Computed values

Y2Ni4Ga3Ge [P-4m2] by r2SCAN -> formation energy -0.62 eV per atom
SrGaF5 [P212121] by HSE06 -> calculated least direct gap 8.39 eV, calculated band gap with spin-orbit coupling 8.39 eV
Au5Zn4Al [P4/mmm] by r2SCAN -> bulk modulus 137 GPa
RbSb2 [C2/m] by r2SCAN+rVV10 -> distance to the next valence band 0.99 eV
Li2CuPuCl8 [P-1] by r2SCAN+rVV10 -> nearest neighbours (Cu–Cl) 2.30 Å, nearest neighbours (Li–Cl) 2.44 Å, nearest neighbours (Pu–Cl) 2.57 Å
Ti4AlSi7 [I-4m2] by r2SCAN -> volume 14.3 Å³ per atom
CeIn2PuSe4 [P2/m] by r2SCAN+rVV10 shifted to the HSE06 gap -> refractive index at 589 nm (at 51° from b) 3.07, refractive index at 589 nm (at 44° from c) 3.11, refractive index at 589 nm (at 22° from a) 3.19
YbNiGe2 [Immm] by r2SCAN -> permittivity at 633 nm (ε1) -0.01, permittivity at 633 nm (ε2) 17